Computed values

Within LDA, a (010)-oriented surface of strontium tungsten oxide SrW2O6 [C2/m, monoclinic] (13.2 Å thick film) is found to have an electron affinity of 4.91 eV.
A (100)-oriented surface of Sr-Pd-Au compound SrPd2Au4 [I4/mmm, tetragonal] (3.5 Å thick film) was studied in r²SCAN, where its surface energy equals 1.27 J/m2.